Task: estimate the HISS result for the ZnAl (100) surface in P4/nmm (7.0 Å film).
Answer: calculated Eg 0.0 eV

Q: What does r²SCAN+rVV10 give for copper on the rhodium site (Cu_Rh) in MgZrRh in Pnma (1 in 8)?
A: The DOS near EF (about ±0.4 eV) is 0.578 states/eV per atom.

Task: estimate the DFT-r2SCAN result for the (11-20) surface of BaLa2Co in R-3m (8.1 Å film).
Answer: calculated Eg 0.0 eV

Task: estimate the rVV10 result for a sheet of V3Te2 in I4/mmm (2 layers).
Answer: electron work function 4.0 eV